Computed values

| Formula | Symmetry | Case | observed | Method | Remark | Result |
|---|---|---|---|---|---|---|
| ZrOS | P213 | (001) surface, 8.5 Å film | - | LDA | - | EA 3.24 eV |
| GaBNP | #160 | - | - | AM05 | doubtful: it includes the strain energy of another functional's geometry | enthalpy of formation -0.44 eV/atom |
| Ge2SiN4 | #6 | - | - | HSEsol | - | calculated widest band gap in the vicinity of the Fermi level 4.300 eV; calculated HOMO-LUMO energy gap ΔEHL 4.300 eV |
| Sr5Ca3 | I4/mmm | - | - | GGA-PBE | - | V/N 49.9 Å³ per atom |
| beryllium zirconium boride BeZrB | #187 | (11-20) slab, thickness t = 6.8 Å | - | r²SCAN | - | mean density of states in a window of roughly ±0.2 eV centred on EF 0.547 states/eV per atom |
| Cd3Hg2S3Se2 | R3m | (11-20) surface, 4.3 Å film | - | r²SCAN+D3(BJ)-ATM | doubtful: it includes the strain energy of another functional's geometry | surface energy σ 0.36 J/m2 |
| rhodium iridium oxide RhIrO4 | #65 | (1 0 0) slab, thickness t = 12.8 Å | - | revPBE | doubtful: it includes the strain energy of another functional's geometry | surface energy σ 1.35 J/m2 |
| RhPd2 intermetallic | #164 | (0001) slab, thickness t = 6.7 Å | - | LDA | - | WF 5.44 eV |
| α-silver gallate | - | (11-20) slab, thickness t = 7.5 Å | - | GGA-PBEsol | - | EA 4.52 eV |
| Ni3Fe | I4/mmm | (100) surface, 3.5 Å film | - | GGA-PBEsol | - | WF 4.85 eV |
| Mg2SnZn3S3Se3 | P31m | As substituting for Se, 1 in 9 | - | GGA-PBE | - | ΔE_sub 1.33 eV |
| GeSb2Se4 | #160 | - | - | HSE03 | doubtful: the step to a band edge, which was taken from another method's bands, may not hold here | calculated band-gap energy 0.30 eV |
| strontium silver arsenide SrAg2As2 | #129 | (1 0 0) slab, thickness t = 6.6 Å | - | revPBE+D3(BJ) | - | calculated band-gap energy 0.00 eV |
| δ-Ni2Al3 | P-3m1 | - | a = 4.036, c = 4.897 Å (D5_13), density 4.76 g/cm³ (hexagonal) | GGA-PBE | - | lattice parameter along the a axis 4.036 Å; unit-cell edge length c 4.919 Å; calculated density 4.745 g/cm³; mean nearest-neighbour (NN) spacing 2.446 Å; shortest interatomic distance d_min 2.440 Å |
| rubidium chromium fluoride Rb2CrF6 | #225 | - | - | LAK | - | net spin moment 0.22 Bohr magnetons per atom |
| Fe3Co2 intermetallic | #69 | (0 1 0) slab, thickness t = 7.9 Å | - | r²SCAN | - | calculated band-gap energy 0.00 eV |
| ordered ZnIn0.5Al1.5O4 | #1 | neutral missing Al atom (site 3 of 3), cell size N_atoms = 28 | - | PBE+D3(BJ) | - | total spin magnetic moment of the cell 3 μB; max. atomic spin moment ms 0.530 μB |
| diantimony trisulfide | #166 | 2D form, layer number N = 1 | - | PBE+D3(BJ) | - | ionization potential 5.83 eV |
| In2GaAlN4 | P3m1 | (11-20) surface, 5.1 Å film | - | GGA-PBE | - | ionization potential 5.17 eV |
| CoNiGeSi | #26 | (0 1 0) slab, thickness t = 11.6 Å | - | GGA-PBEsol | - | WF 4.37 eV |
| lead germanide PbGe | #216 | - | - | LDA | - | V/N 31.2 Å³ per atom |
| anatase TiO2 | I41/amd | (110) surface, 5.4 Å film | TiO2 (anatase, I41/amd): electron affinity 3.9 eV | GGA-PBE | - | EA 4.44 eV |
| ordered Mg0.5Zn0.5O | - | (11-20)-cut slab, approximately 8 Å thick, {110} in cubic notation, with tin replacing the outermost magnesium | - | GGA-PBE | - | calculated direct band gap 2.025 eV |
| W2GeSi3 | P4mm | - | - | rev-vdW-DF2 | - | mean density of states in a window of roughly ±0.2 eV centred on EF 0.129 states/eV per atom |
| zinc-blende aluminum monophosphide | - | (1 1 0) slab, thickness t = 3.8 Å | - | LDA | - | surface energy σ 0.89 J/m2 |
| Mg3CdS4 | Pm-3m | neutral S interstitial, 32-atom cell | - | GGA-PBE | - | displacement d_max of the most displaced host atom 0.979 Å |
| Al2B2PN3 | #156 | - | - | PET-OMat-S (machine-learned potential) | - | enthalpy of formation -0.80 eV/atom |
| scheelite hafnium germanate | - | - | - | LDA | - | calculated widest band gap in the vicinity of the Fermi level 4.045 eV; calculated HOMO-LUMO energy gap ΔEHL 4.045 eV |
| ordered Pb2AlTa0.5Nb0.5O6 | #139 | - | - | LDA | doubtful: it includes the strain energy of another functional's geometry | enthalpy of formation -2.50 eV/atom |
| BSbO4 | #141 | (1 1 0) slab, thickness t = 6.7 Å | - | GGA-PBEsol | - | surface energy σ 1.21 J/m2 |
| ordered Ga0.25Al0.75N | #156 | neutral missing Al atom (site 1 of 3), vs. pure elements, 32 atoms/cell | - | LDA | - | defect formation energy 9.94 eV |
| tantalum niobium oxide TaNbO5 | #11 | (0 1 0) slab, thickness t = 3.9 Å | - | LDA | - | ionization potential 6.86 eV |